With ωB97M-V//ωB97X-D3(BJ), we obtain for gaseous O2 (name: oxygen) an O 2p character of the excess-electron orbital in the relaxed anion of 98 % and a r_rms of the extra electron's orbital in the relaxed anion of 1.2 Å.
With ωB97M-V//ωB97X-D3(BJ), we obtain for gaseous AlOCl2 (name: dichlorooxoaluminium) an O 2p character of the excess-electron orbital in the relaxed anion of 89 %, an Al 3p character of the excess-electron orbital in the relaxed anion of 5 % and a r_rms of the extra electron's orbital in the relaxed anion of 1.2 Å.
With ωB97M-V//ωB97X-D3(BJ), we obtain for gaseous OsO3F2 (name: difluorotrioxoosmium) an O 2p character of the excess-electron orbital in the relaxed anion of 48 %, an Os 5d character of the excess-electron orbital in the relaxed anion of 44 %, a F 2p character of the excess-electron orbital in the relaxed anion of 6 % and a r_rms of the extra electron's orbital in the relaxed anion of 1.5 Å.
With ωB97M-V//ωB97X-D3(BJ), we obtain for gaseous RuO2Br2 (name: dibromodioxoruthenium) an O 2p character of the excess-electron orbital in the relaxed anion of 47 %, a Ru 4d character of the excess-electron orbital in the relaxed anion of 46 %, a Br 4p character of the excess-electron orbital in the relaxed anion of 5 % and a r_rms of the extra electron's orbital in the relaxed anion of 1.5 Å.
Calculations on gaseous SbOCl2 (name: dichlorooxoantimony) with ωB97M-V//ωB97X-D3(BJ) yield an O 2p character of the excess-electron orbital in the relaxed anion of 64 %, a Cl 3p character of the excess-electron orbital in the relaxed anion of 16 %, a Sb 5s character of the excess-electron orbital in the relaxed anion of 10 %, a Sb 5p character of the excess-electron orbital in the relaxed anion of 7 % and a r_rms of the extra electron's orbital in the relaxed anion of 1.9 Å.
Calculations on gaseous Sn(OMe)4 (name: tetramethoxotin) with ωB97M-V//ωB97X-D3(BJ) yield an O 2p character of the excess-electron orbital in the relaxed anion of 34 %, a Sn 5s character of the excess-electron orbital in the relaxed anion of 28 %, a Sn 5p character of the excess-electron orbital in the relaxed anion of 24 %, a C 2p character of the excess-electron orbital in the relaxed anion of 4 % and a r_rms of the extra electron's orbital in the relaxed anion of 2.0 Å.
Calculations on gaseous AuO (name: gold monoxide) with ωB97M-V//ωB97X-D3(BJ) yield an O 2p character of the excess-electron orbital in the relaxed anion of 86 %, an Au 5d character of the excess-electron orbital in the relaxed anion of 9 %, a weight of the relaxed anion's excess-electron orbital outside the span of the occupied free-atom shells of 5 % and a r_rms of the extra electron's orbital in the relaxed anion of 1.3 Å.
With ωB97M-V//ωB97X-D3(BJ), we obtain for gaseous FeOBr2 (name: dibromooxoiron) an O 2p character of the excess-electron orbital in the relaxed anion of 86 %, a Fe 3d character of the excess-electron orbital in the relaxed anion of 7 %, a Br 4p character of the excess-electron orbital in the relaxed anion of 6 % and a r_rms of the extra electron's orbital in the relaxed anion of 1.3 Å.
With ωB97M-V//ωB97X-D3(BJ), we obtain for gaseous CH3OO (name: methylperoxyl radical) an O 2p character of the excess-electron orbital in the relaxed anion of 94 % and a r_rms of the extra electron's orbital in the relaxed anion of 1.2 Å.
Calculations on gaseous PO2Cl (name: chlorodioxophosphorus) with ωB97M-V//ωB97X-D3(BJ) yield an O 2p character of the excess-electron orbital in the relaxed anion of 34 %, a P 3s character of the excess-electron orbital in the relaxed anion of 23 %, a P 3p character of the excess-electron orbital in the relaxed anion of 19 %, a Cl 3p character of the excess-electron orbital in the relaxed anion of 15 %, a weight of the relaxed anion's excess-electron orbital outside the span of the occupied free-atom shells of 9 % and a r_rms of the extra electron's orbital in the relaxed anion of 1.8 Å.
Calculations on gaseous IO2 (name: iodine dioxide) with ωB97M-V//ωB97X-D3(BJ) yield an O 2p character of the excess-electron orbital in the relaxed anion of 57 %, an I 5p character of the excess-electron orbital in the relaxed anion of 39 % and a r_rms of the extra electron's orbital in the relaxed anion of 1.8 Å.
With ωB97M-V//ωB97X-D3(BJ), we obtain for gaseous HOCO (name: hydroxyformyl radical) an O 2p character of the excess-electron orbital in the relaxed anion of 37 %, a C 2p character of the excess-electron orbital in the relaxed anion of 25 %, a C 2s character of the excess-electron orbital in the relaxed anion of 22 %, a H 1s character of the excess-electron orbital in the relaxed anion of 7 %, a weight of the relaxed anion's excess-electron orbital outside the span of the occupied free-atom shells of 7 % and a r_rms of the extra electron's orbital in the relaxed anion of 1.6 Å.
With ωB97M-V//ωB97X-D3(BJ), we obtain for gaseous dmae (name: 2-dimethylaminoethoxyl radical) an O 2p character of the excess-electron orbital in the relaxed anion of 78 %, a H 1s character of the excess-electron orbital in the relaxed anion of 11 %, a C 2p character of the excess-electron orbital in the relaxed anion of 6 % and a r_rms of the extra electron's orbital in the relaxed anion of 1.5 Å.
Calculations on gaseous BO2 (name: boron dioxide) with ωB97M-V//ωB97X-D3(BJ) yield an O 2p character of the excess-electron orbital in the relaxed anion of 99 % and a r_rms of the extra electron's orbital in the relaxed anion of 1.5 Å.
With ωB97M-V//ωB97X-D3(BJ), we obtain for gaseous Pb(OH)3 (name: trihydroxolead) an O 2p character of the excess-electron orbital in the relaxed anion of 56 %, a Pb 6s character of the excess-electron orbital in the relaxed anion of 21 %, a Pb 6p character of the excess-electron orbital in the relaxed anion of 18 % and a r_rms of the extra electron's orbital in the relaxed anion of 2.1 Å.